Calculated properties

Sr₂AlGa₃S₄Se₄ (Pm, #6) by PBEsol+D3(BJ) (remark: doubtful: it includes the strain energy of another functional's geometry) → mixing enthalpy with respect to Cccm SrGa₂S₂Se₂ and Cccm SrAl₂S₂Se₂ 0.389 meV/atom
SrAlGaS₂Se₂ (Ama2, #40) by HSE06 hybrid DFT (remark: doubtful: it includes the strain energy of another functional's geometry) → mixing enthalpy with respect to Cccm SrGa₂S₂Se₂ and Cccm SrAl₂S₂Se₂ 0.967 meV/atom
Sr₂Al₃GaS₄Se₄ (Pm, #6) by PBEsol+D3(BJ) (remark: doubtful: it includes the strain energy of another functional's geometry) → mixing enthalpy with respect to Cccm SrGa₂S₂Se₂ and Cccm SrAl₂S₂Se₂ 0.354 meV/atom